Calculated properties

[r²SCAN+rVV10] bare TiN(100), MoCl5 adsorbed on a full inhibitor layer of butylsilane (bound by SiH3(nBu) → SiC4H11* + ½ H2; 5.6 per nm²), 1.78 nm² cell: shortest distance from the molecule's Mo to an inhibitor's H = 2.99 Å, vertical position of the precursor's Mo atom relative to the topmost non-hydrogen atom of the unperturbed layer, positive above = 3.2 Å, net Bader charge of the adsorbed molecule = -0.40 e